Compound; Symmetry; System; Functional; Minimum optical phonon frequency ω_min at the Γ point (imaginary modes negative) [cm-1]; Average ε∞; Directionally averaged long-wavelength refractive index
KMgPCl6; P312, No. 149; +3.6% biaxial strain in the (10-10) plane, other dimensions held; r²SCAN; 34.66; 2.924; 1.710